{"formula": "SiH2(NHtBu)2 adsorbed on bare Ru(0001)", "case": "adsorbed as the whole molecule, 0.63 per square nanometre", "xc": "r²SCAN+rVV10", "remark": "at best metastable, as a reacted form is lower in r2SCAN+rVV10", "Bader net charge on the adsorbed molecule or its fragments [e]": 0.01, "Φ(with adsorbate) − Φ(without adsorbate) [eV]": -0.79}